Crystal; Space group; Case; Theory; Remark; Result
gallium mononitride; -; complex of F replacing N and Cd replacing Ga, in its lowest form at each charge; DD-r²SCAN; not checked against measurements; "relaxation volume (charge +1, Fermi level at the valence band top) 11.9 Å³; relaxation volume (charge +1, Fermi level at the conduction band bottom) 17.9 Å³; slope of the formation energy with tensile biaxial strain in the (001) plane (charge +1, Fermi level at the valence band top) -265 meV/%; slope of the formation energy with tensile strain under uniaxial stress along [100] (charge +1, Fermi level at the valence band top, minimum over orientations) -100 meV/%; slope of the formation energy with tensile strain under uniaxial stress along [100] (charge +1, Fermi level at the valence band top, maximum over orientations) -84 meV/%"
elemental silicon; -; complex of an interstitial Ni atom and a substitutional Se dopant, in its lowest form at each charge; r²SCAN; -; "relaxation volume (charge +2, Fermi level at the valence band top) 11.0 Å³; relaxation volume (charge +2, Fermi level at the conduction band bottom) 5.4 Å³; slope of the formation energy with tensile biaxial strain in the (001) plane (charge +2, Fermi level at the valence band top, minimum over orientations) -95 meV/%; slope of the formation energy with tensile biaxial strain in the (001) plane (charge +2, Fermi level at the valence band top, maximum over orientations) -63 meV/%; slope of the formation energy with tensile strain under uniaxial stress along [110] (charge +2, Fermi level at the valence band top, minimum over orientations) -57 meV/%; slope of the formation energy with tensile strain under uniaxial stress along [110] (charge +2, Fermi level at the valence band top, maximum over orientations) -20 meV/%"
4H-carborundum; -; complex of an interstitial F atom and Be replacing Si, in its lowest form at each charge; HSE06; not checked against measurements; "relaxation volume (charge 0) 8.8 Å³; slope of the formation energy with tensile biaxial strain in the (001) plane (charge 0) -119 meV/%; slope of the formation energy with tensile strain under uniaxial stress along [100] (charge 0, minimum over orientations) -64 meV/%; slope of the formation energy with tensile strain under uniaxial stress along [100] (charge 0, maximum over orientations) -12 meV/%"
corundum (aluminum(III) oxide); -; complex of Zr replacing Al and N replacing O, in its lowest form at each charge; r²SCAN; not checked against measurements; "relaxation volume (charge 0) 12.3 Å³; slope of the formation energy with tensile biaxial strain in the (001) plane (charge 0) -349 meV/%; slope of the formation energy with tensile strain under uniaxial stress along [100] (charge 0, minimum over orientations) -127 meV/%; slope of the formation energy with tensile strain under uniaxial stress along [100] (charge 0, maximum over orientations) -117 meV/%"
monoclinic hafnium(IV) oxide; P2_1/c, monoclinic; complex of Sc replacing Hf and N replacing O, in its lowest form at each charge; DD-r²SCAN; "the spin is unsure; not checked against measurements"; "relaxation volume (charge +2, Fermi level at the valence band top) 0.9 Å³; relaxation volume (charge +2, Fermi level at the conduction band bottom) 3.4 Å³; slope of the formation energy with tensile biaxial strain in the (001) plane (charge +2, Fermi level at the valence band top) -26 meV/%; slope of the formation energy with tensile strain under uniaxial stress along [100] (charge +2, Fermi level at the valence band top) -18 meV/%"
α-quartz silicon(IV) oxide; -; complex of N replacing O and Ge replacing Si, in its lowest form at each charge; HSE06; not checked against measurements; relaxation volume (charge 0) 4.2 Å³
c-diindium trioxide; -; complex of a vacant In site and Ga replacing In, in its lowest form at each charge; r²SCAN; not checked against measurements; "relaxation volume (charge -3, Fermi level at the valence band top) 0.2 Å³; relaxation volume (charge -3, Fermi level at the conduction band bottom) -16.1 Å³; slope of the formation energy with tensile biaxial strain in the (001) plane (charge -3, Fermi level at the valence band top, minimum over orientations) -17 meV/%; slope of the formation energy with tensile biaxial strain in the (001) plane (charge -3, Fermi level at the valence band top, maximum over orientations) 8 meV/%; slope of the formation energy with tensile strain under uniaxial stress along [110] (charge -3, Fermi level at the valence band top, minimum over orientations) -45 meV/%; slope of the formation energy with tensile strain under uniaxial stress along [110] (charge -3, Fermi level at the valence band top, maximum over orientations) 33 meV/%"